Task: estimate the DFT (PBE) result for ullmannite-type IrBiSe.
Answer: density 12.24 g/cm3, energy relative to the most stable decomposition products -11 meV atom⁻¹ and energy of cohesion 4.39 eV/atom
As measured, IrBiSe (P213) has a density of 12.82 g/cm³ (pyrite type, 298 K, ordered, X-ray density).

Task: estimate the r²SCAN+rVV10 result for BrCl [Cmcm] (no spin).
Answer: density 3.41 g/cm3 and energy of cohesion 1.53 eV/atom

Q: What does DFT (r2SCAN) give for Li<sub>3</sub>CrMnP<sub>2</sub> (lithium chromium manganese phosphide) [No. 49]?
A: The density is 3.16 g/cm3, the energy relative to the most stable decomposition products is 43 meV atom⁻¹ and the energy of cohesion is 3.25 eV/atom.

Task: estimate the DFT (r2SCAN) result for Y<sub>2</sub>C<sub>2</sub>Te [No. 12].
Answer: density 5.49 g/cm3, energy relative to the most stable decomposition products -49 meV atom⁻¹ and DOS at the Fermi level 0.36 per eV per atom